Calculated properties

compound	space group	case	measured	theory	result
orthorhombic ordered Ba0.5Ca0.5Ga2	Pmmm, No. 47	-	-	MACE-MPA-0 (machine-learned potential)	softest optical mode frequency at q = 0 (negative if unstable) 65.08 cm⁻¹
GeSSe	-	sheet, +2.4% uniaxial strain in its plane, at right angles to a shortest lattice vector	-	CHGNet 0.3.0 (machine-learned potential)	softest optical mode frequency at q = 0 (negative if unstable) -37.96 cm⁻¹
tetragonal Ga1 Se1 Te1 Tl1	P4mm, No. 99	-	-	MACE-MPA-0 (machine-learned potential)	softest optical mode frequency at q = 0 (negative if unstable) -52.66 cm⁻¹
orthorhombic ordered Mg0.25Zn0.75O	Amm2, No. 38	uniaxial [010] strain of -3%	-	DFT-PBE	softest optical mode frequency at q = 0 (negative if unstable) 56.43 cm⁻¹
cubic KAlO2	-	-	refractive index 1.603 (cubic, single crystal, at 589 nm)	DFT-PBEsol	softest optical mode frequency at q = 0 (negative if unstable) -178.0 cm⁻¹; average high-frequency dielectric constant 2.653; long-wavelength index of refraction (isotropic average) 1.629; signed birefringence (nε − nω) 0.000
trigonal Al1 Co1 Cu2	P3m1, No. 156	-	-	PET-OMat-S (machine-learned potential)	softest optical mode frequency at q = 0 (negative if unstable) 96.17 cm⁻¹
tetragonal Mg2 Sb4 Si1 Sn1	I-4, No. 82	-	-	SevenNet-0 (machine-learned potential)	softest optical mode frequency at q = 0 (negative if unstable) 43.06 cm⁻¹
fluorite-type PtIn2	-	pressure: 3 GPa	-	DFT-PBEsol	softest optical mode frequency at q = 0 (negative if unstable) 146.7 cm⁻¹
orthorhombic Hf1 O6 Ti1 Zr1	Imm2, No. 44	-	-	MACE-MPA-0 (machine-learned potential)	softest optical mode frequency at q = 0 (negative if unstable) -133.6 cm⁻¹
orthorhombic ordered Hf0.5Ti0.5S2	Cmmm, No. 65	-	-	PET-OMAD-S (machine-learned potential)	softest optical mode frequency at q = 0 (negative if unstable) 39.87 cm⁻¹
trigonal C5 Si1	P3m1, No. 156	-0.75% (0001) biaxial strain	-	DFT-PBEsol	softest optical mode frequency at q = 0 (negative if unstable) 279.2 cm⁻¹; average high-frequency dielectric constant 6.972; long-wavelength index of refraction (isotropic average) 2.640; signed birefringence (nε − nω) -0.008
Ac2ZnHg	Fm-3m	-	-	DFT-PBEsol	softest optical mode frequency at q = 0 (negative if unstable) 64.91 cm⁻¹
trigonal Ge1 O6 Sb2	P-31m, No. 162	-	-	DFT (LDA)	softest optical mode frequency at q = 0 (negative if unstable) 95.13 cm⁻¹
tetragonal O6 Sr2 Ti1 Zr1	P4mm, No. 99	-	-	DFT-PBEsol	softest optical mode frequency at q = 0 (negative if unstable) -113.8 cm⁻¹; average high-frequency dielectric constant 5.169; long-wavelength index of refraction (isotropic average) 2.273; signed birefringence (nε − nω) -0.066
rhombohedral Ga1 N2 Y1	R-3m, No. 166	-	-	PET-MAD-S 1.6 (machine-learned potential)	softest optical mode frequency at q = 0 (negative if unstable) 95.43 cm⁻¹
ZrO2	P42/nmc	at 8 GPa	-	DFT-PBEsol	softest optical mode frequency at q = 0 (negative if unstable) 147.7 cm⁻¹